Computed values

orthorhombic Y<sub>4</sub>Pd<sub>3</sub>Cu (Pmm2), scandium at the yttrium position (next to 7 Pd), on 1 of 16 sublattice sites | DFT-r2SCAN | cell length a 3.737 Å | b 4.510 Å | cell length c 10.42 Å | average distance from the dopant site to its 7 nearest neighbors 2.911 Å | atomic volume change ΔΩ/Ω<sub>0</sub> -1.065 %
monoclinic Hf<sub>3</sub>AuGa<sub>3</sub> (C2/m) | SCAN+rVV10 | density of states within about 0.4 eV of the Fermi energy 0.508 states/eV per atom
rhombohedral Sr<sub>4</sub>HgPb<sub>2</sub> (R-3m), lutetium at the strontium position (7-fold site), on 1 of 16 sublattice sites | r²SCAN+rVV10 (remark: doubtful: the moment doesn't fit the electron count, so bands are partly filled on this k-mesh) | total magnetic moment per cell 0.708 μB | highest spin moment of any atom 0.040 μB
orthorhombic AgC<sub>2</sub>N<sub>3</sub> (silver dicyanamide) (Pnma) | r²SCAN+D3(BJ) | calculated widest DOS gap near the Fermi level E<sub>F</sub> 3.847 eV | calculated ε(lowest unoccupied) − ε(highest occupied) 3.847 eV
tetragonal Ir<sub>5</sub>ZnAl<sub>4</sub> (P4/mmm), gallium at the aluminum position (8-fold site), on 1 of 16 sublattice sites | DFT-r2SCAN | energy of substitution 1.24 eV
HfVS2Se2, neutral Se vacancy in a sheet, 36-atom cell | DFT-PBEsol (remark: doubtful) | workfunction 5.24 eV
PdSe<sub>6</sub>I<sub>2</sub>, freestanding sheet | SOGGA | ionization potential 5.43 eV
orthorhombic TiMo<sub>3</sub>Se<sub>8</sub> (Pmm2), neutral selenium vacancy (site 3 of 4), supercell of 48 atoms | r²SCAN+rVV10 | density of states within about 0.4 eV of the Fermi energy 0.354 states/eV per atom
rhombohedral SrMg<sub>4</sub>AgZn<sub>2</sub> (R-3m), indium at the silver position, on 1 of 4 sublattice sites | DFT-HSE06 | energy of substitution 0.23 eV
tetragonal Mg<sub>4</sub>PtCu (100) (I422), t<sub>film</sub> = 9.6 Å | optB88-vdW (remark: doubtful: it includes the strain energy of another functional's geometry) | surface formation energy 1.17 J/m²
rhombohedral Rh<sub>3</sub>In<sub>4</sub> (10-11) (R-3m), t<sub>film</sub> = 11.5 Å | DFT-HSE06 | calculated VBM–CBM gap 0.00 eV
hexagonal Ba<sub>4</sub>Ta<sub>2</sub>O<sub>9</sub> (P6<sub>3</sub>/m) | DFT-PBEsol | formation energy -3.07 eV per atom
Li4V4Os4Sn3Pb (P-43m) | PET-MAD-S 1.6+D3(BJ) (machine-learned potential) | G<sub>VRH</sub> 28.38 GPa | VRH Young's modulus 80.55 GPa | ω<sub>max</sub>(Γ) of the simulation cell 419.0 cm⁻¹ | enthalpy of mixing ΔH<sub>mix</sub> from the F-43m end members LiVOsSn and LiVOsPb -1.421 meV per atom | VRH Poisson's ratio 0.419 | isotropic aggregate V<sub>P</sub> 4.324 km/s
hexagonal Sc<sub>2</sub>GeTe (P6<sub>3</sub>/mmc), phosphorus at the germanium position, on 1 of 8 sublattice sites | r²SCAN+rVV10 | density of states within about 0.4 eV of the Fermi energy 0.261 states/eV per atom
tetragonal ordered CaTa<sub>1.5</sub>Nb<sub>0.5</sub>Ru<sub>3</sub> (I4mm) | DFT-PBEsol | average volume per atom 16.8 Å³/atom
Ga5Al2As7 (Imm2), neutral As-on-Ga antisite (site 3 of 3), 28-atom cell | DFT-r2SCAN | average outward movement of the atoms coordinating the defect site 0.143 Å | maximum host-atom displacement 0.167 Å
orthorhombic CsRbKCdF<sub>5</sub> (Imm2) | DD-r²SCANH | calculated VBM–CBM gap 9.42 eV
tetragonal CsAgCl<sub>2</sub>, neutral silver vacancy, supercell of 32 atoms | DFT-r2SCAN (remark: doubtful: the moment doesn't fit the electron count, so bands are partly filled on this k-mesh) | total magnetic moment per cell 0.501 μB | highest spin moment of any atom 0.067 μB
rhombohedral LaYPS (R3m) | DFT-HSE06 | calculated VBM–CBM gap 0.00 eV
orthorhombic ordered Zr<sub>2.5</sub>Ti<sub>1.5</sub>AuAg (Imm2) | DFT-r2SCAN | formation energy -0.24 eV per atom
monoclinic Ba<sub>3</sub>Zn<sub>4</sub>Ge<sub>2</sub> (110) (C2/m), t<sub>film</sub> = 16.5 Å | DFT-HSE06 | workfunction 3.10 eV
hexagonal Sc<sub>3</sub>GaO (P6<sub>3</sub>/mmc), tin at the gallium position, on 1 of 6 sublattice sites | HISS | density of states within about 0.4 eV of the Fermi energy 0.613 states/eV per atom
TiSe (Pnma), (110) surface, 6.0 Å film | DFT (LDA) | workfunction 4.01 eV
SrPtAs (P-6m2), (11-20) surface, 6.4 Å film | DFT-HSE06 (remark: doubtful: it includes the strain energy of another functional's geometry) | surface formation energy 1.01 J/m²